Task: estimate the r2SCAN+rVV10 result for Tl(NH3)2Cl (C2/c).
Answer: formation energy -0.53 eV/atom

Q: What does r²SCAN give for ThPa4O10 (R-3m)?
A: The formation energy is -3.90 eV/atom.

Q: What does r²SCAN give for WPt12Zn3 (P4/mmm)?
A: The formation energy is -0.36 eV/atom.

Q: What does r²SCAN give for CeCd(AsO4)2 (I-4m2)?
A: The formation energy is -1.98 eV/atom.

Q: What does r2SCAN+U give for BaLa4Cr4TiO15 (Cmmm)?
A: The formation energy is -3.21 eV/atom.

Q: What does r2SCAN+rVV10 give for C9H14N2O2S2 (P-1)?
A: The formation energy is -0.20 eV/atom.

Q: What does r2SCAN+U give for Cu3CoO6 (Cmmm)?
A: The formation energy is -0.75 eV/atom.

Task: estimate the r²SCAN result for Sr4Zn2GaSi5 (P-6m2).
Answer: formation energy -0.49 eV/atom

Task: estimate the r²SCAN result for HfRh4Zn2Al (P4/mmm).
Answer: formation energy -0.89 eV/atom

Task: estimate the r2SCAN+U result for Ag2FeInO4 (P-3m1).
Answer: formation energy -1.22 eV/atom

Task: estimate the r²SCAN result for Ti2Fe2CoIrAl2 (P-4m2).
Answer: formation energy -0.62 eV/atom

Task: estimate the r²SCAN result for ScNiRuIn (F-43m).
Answer: formation energy -0.42 eV/atom

Task: estimate the r²SCAN result for Ca2NiSi2 (C2/m).
Answer: formation energy -0.55 eV/atom

Task: estimate the r²SCAN result for TaNbNiP (P21/m).
Answer: formation energy -0.79 eV/atom

Task: estimate the r²SCAN result for Mg6In5Bi (Cmmm).
Answer: formation energy -0.12 eV/atom

Task: estimate the r²SCAN result for Au4Ge (P4/nbm).
Answer: formation energy 0.08 eV/atom

Task: estimate the r²SCAN result for Tl2CrTi2S6 (P-1).
Answer: formation energy -1.17 eV/atom

Q: What does r²SCAN give for La2NiIr3 (R-3m)?
A: The formation energy is -0.68 eV/atom.

Task: estimate the r²SCAN result for SrLa3Ru (Pm-3m).
Answer: formation energy -0.15 eV/atom

Q: What does r2SCAN+U give for SrLaCoRuO6 (Pc)?
A: The formation energy is -2.41 eV/atom.

Q: What does r²SCAN give for CdPuO4 (Cmmm)?
A: The formation energy is -2.22 eV/atom.

Task: estimate the r2SCAN+rVV10 result for NaAgHfCl6 (P-31c).
Answer: formation energy -1.84 eV/atom

Q: What does r2SCAN+rVV10 give for C12H15ClN2O5 (P-1)?
A: The formation energy is -0.42 eV/atom.

Task: estimate the r²SCAN result for Ca2Co7 (R-3m).
Answer: formation energy 0.10 eV/atom